With rev-vdW-DF2, we obtain for cyclo[CH(O)CHCHCHCHCH]* + * → cyclo[CCHCHCH(O)CHCH]* + H* over Ir(100) a C-H distance in the transition state (breaking bond) of 1.51 Å, a magnitude of the transition state's imaginary frequency (rigid slab) of 830 cm-1, a net Bader charge on the adsorbate in the transition state of -0.66 e and a zero-point correction to the forward barrier of -0.12 eV.